aqueous HF + H₃O⁺ etch step on an oxidized Sn nitride surface (cluster SnF₃-NHSn(OH)₃, Sn-N bond broken), route starting with metal binding of the new group, in 1 M pre-associated etchant with 3 extra explicit solvent waters
functional: LC-ωPBE-D3(BJ)/SMD//B3LYP-D4
remark: this method missed its lab check; includes the metal's uptake of water; the metal may hold too few waters; forms with a further bridge, which can be much lower, were left out
reactant-complex free energy at 25 °C, referenced to the free reactants: -179.6 kJ/mol
G(TS1) − ΣG(isolated reactants) at 25 °C (Sn–F bond formation and 2 H transfers): -130.5 kJ/mol
ΔG(INT) relative to isolated reactants (bond unbroken, new metal-bound group other than H₂O, T = 25 °C): -205.8 kJ/mol
G(TS2) − G(separated reactants) for Sn–N bond breaking with H transfer at 25 °C: -108.1 kJ/mol
Gibbs free energy of the product complex relative to the separated reactants at 25 °C: -240.6 kJ/mol

cubic ScAl intermetallic (Pm3̄m), free-standing [110] nanowire (d = 0.78 nm), 12-atom Al₆Sc₆ repeat unit
functional: DFT-r2SCAN
fraction of bulk bonds broken in the ideal cut (bond cutoff 3.51 Å): 39 %
ratio of undercoordinated to total atoms Nuc/N_tot for the ideal bulk truncation: 92 %

Ag_4 cluster adsorbed on Rh(111), lowest-energy structure found, unreacted with the surface
functional: DFT-PBEsol
remark: the same calculation in r2SCAN+rVV10 missed its lab check
energy gain per atom on clustering of isolated adatoms (positive if clustering is favourable): 0.21 eV
energy required to detach a single atom from the cluster onto the bare surface as an isolated adatom: 0.32 eV
energy per atom relative to the bulk metal: 0.08 eV
Eb/n relative to isolated gas-phase atoms (positive = bound): 3.00 eV
fragmentation energy into adsorbed clusters of 2 and 2 atoms: 0.51 eV

TiC (Fm-3m), Sb migration by the vacancy mechanism, on C's site, paired with a vacancy of C, rich limits set by the pure elements or spontaneous vacancies, ignoring other compounds
functional: PBEsol on r2SCAN geometries
remark: the same calculation in r2SCAN missed its lab check; diffusion in real samples may be far faster
Ea for diffusion, equilibrium cv, Ti-rich: 2.73 eV
Ea for diffusion, equilibrium cv, C-rich: 3.40 eV

HfO₂ (hafnium oxide), knocked-on oxygen atom, baddeleyite-type monoclinic phase with a < b < c and β = 99°, 192-atom cell, T = 0 K, primary knock-on atom bonded to 3 Hf, launched ~3° off [001] and 69° from head-on with a bonded neighbour, aimed to miss the O atom 2.6 Å ahead by 1.0 Å
functional: r2SCAN molecular dynamics
remark: this method missed its lab check in oxides; may be off, as a trajectory didn't conserve energy well; from the kinematics of one head-on collision with a free atom
threshold Xe ion energy for any lasting displacement damage: 61.2 eV
minimum incident electron energy to transfer the threshold displacement energy (any surviving defect): 151 keV

ferroelectric NbLiO₃, Sc dopant on a Nb site
functional: r2SCAN with HSE06 band edges
remark: less sure for a partly filled d or f shell; the host's gap is unsure
(2+/1+) double donor level above the valence band: 1.05 eV
(2+/1+) double donor level below the conduction band: 3.98 eV

GaP (gallium phosphide), Ga monovacancy complexed with a S dopant on a P site, ground-state configuration in each charge state
functional: DFT-HSE06
remark: not checked against measurements
(1-/2-) double acceptor level above the valence band: 0.85 eV
d(ET − EV)/dp, -1/-2 level: -13 meV/GPa
pressure coefficient of the (-1/-2) transition level relative to the conduction band, as depth below the CBM: -7 meV/GPa

cuprite Cu₂O, Cl dopant on an O site complexed with a Cl dopant on an O site, q = -2
functional: DFT-r2SCAN
remark: such values missed their lab check, which had only other elements
initial-state chemical shift of the copper 2p binding energy for one atom 1.2 Å from the centre of the defect, referenced to the perfect lattice: -1.18 eV
initial-state chemical shift of the copper 2p binding energy for one atom 1.7 Å from the centre of the defect, referenced to the perfect lattice: -1.45 eV
initial-state chemical shift of the copper 2p binding energy for one atom 1.8 Å from the centre of the defect, referenced to the perfect lattice: -1.29 eV
Cu 2p binding energy shift from the defect-free crystal in the initial-state approximation, for one atom 3.0 Å from the defect centre (lower value of 2 site types at this distance): -1.23 eV
initial-state ΔEB(Cu 2p) w.r.t. perfect crystal (one atom at r = 3.0 Å from defect center, higher-valued of 2 site types at this r): -1.00 eV
initial-state chemical shift of the copper 2p binding energy for one atom 3.1 Å from the centre of the defect, referenced to the perfect lattice: -1.08 eV

amorphous Ga-Zn oxide (Ga:Zn = 1:5), Zn atom (bonded to 3 O and 1 H; to 4 O without the defect; 1.68 Å from the defect) at an O vacancy holding one H (charge +1; as H on metal; the missing O was bonded to 1 Ga and 2 Zn; nearest metals Zn at 1.7 Å, Zn at 1.9 Å, Ga at 2.4 Å, Zn at 2.8 Å and Zn at 2.8 Å)
functional: LAK on r2SCAN geometries
remark: such values missed their lab check; a learned potential made the glass
electric quadrupole interaction constant C_Q(⁶⁷Zn): 22.6 MHz

solid tungsten formation via WCl₅(g) + 5/2 CH₃CH(CH₃)OH(g) → W(s) + 5/2 CH₃C(CH₃)O(g) + 5 HCl(g)
functional: optB88-vdW//rev-vdW-DF2
remark: this method missed its lab check, putting depositions too far uphill
reaction energy (electronic): 2.80 eV
reaction free energy at 200 °C with each gas at 1 bar: -0.56 eV
reaction free energy at 300 °C with each gas at 1 bar: -1.13 eV
reaction free energy at 400 °C with each gas at 1 bar: -1.71 eV

Ga₂O₃ in the amorphous state, O atom (bonded to 3 Ga; 3.00 Å from the defect) at interstitial H (charge +1; as a hydroxyl; nearest metals Ga at 2.4 Å, Ga at 2.4 Å, Ga at 2.8 Å, Ga at 3.0 Å and Ga at 3.3 Å)
functional: DFT-r2SCAN
remark: such values missed their lab check; a learned potential made the glass
¹⁷O quadrupolar coupling constant C_Q: 6.24 MHz
EFG asymmetry parameter η: 0.61

second transition state in the aqueous cleavage of the B-O bond of B(OH)2-OSi(OH)3 (a cluster model of borosilicate glass) by water, 4 further explicit waters, in pure water, associative path; at this point: H transfer
functional: B3LYP-D4/C-PCM
B–O(leaving group) distance: 1.468 Å
magnitude of the imaginary frequency ν‡: 546 cm-1

a 5-atom Nb cluster on monolayer MoTe2, lowest form found, unreacted with the surface
functional: rev-vdW-DF2
remark: the same calculation in r2SCAN+rVV10 missed its lab check; rests on an intact structure that is metastable against reacting with the surface
energy gain per atom on clustering of isolated adatoms (positive if clustering is favourable): 2.49 eV
energy required to detach a single atom from the cluster onto the bare surface as an isolated adatom: 3.71 eV
fragmentation energy into adsorbed clusters of 3 and 2 atoms: 4.50 eV

cubic Ir (Fm3̄m), molybdenum impurity atom on the (111) facet, Mo substituting for a surface-layer Ir atom at the foot of the close-packed B-type step (triangular microfacet) on unreconstructed vicinal (332), terrace width 12.5 Å, one Mo per 8.1 Å of step
functional: DFT-PBEsol
local magnetic moment on Mo: 0.0 Bohr magnetons

reaction Ti(N(CH3)2)4* → Ti(N(CH3)2)3* + N(CH3)2* on Si-terminated C54-TiSi2(111) precovered with 3.9 N(CH3)2 per nm², supercell area of 1.82 nm²
functional: r2SCAN+rVV10//rev-vdW-DF2
remark: the same calculation in rev-vdW-DF2 missed its lab check on clean surfaces' barriers; the search may have missed a lower arrangement of the layer; it binds differently on the clean surface
change in transition-state energy from the clean surface, with both energies relative to the gas: 3.39 eV

amorphous InZnO_x (In/Zn = 1/2), Zn atom (bonded to 4 O; to 5 O without the defect; 2.43 Å from the defect) at an O vacancy with one H 2.4 Å away (charge -1; as H on metal; the missing O was bonded to 2 In and 2 Zn; the metals nearest to the vacant site are In at 1.8 Å, Zn at 2.2 Å, In at 2.4 Å, Zn at 2.4 Å and Zn at 3.5 Å)
functional: HSE06 on r2SCAN geometries
remark: such values missed their lab check; a learned potential made the glass; it may ionize in a larger cell; metals trap two of the electrons, and in HSE06 such forms are almost never as stable as charge +1
electric quadrupole interaction constant C_Q(⁶⁷Zn): -27.2 MHz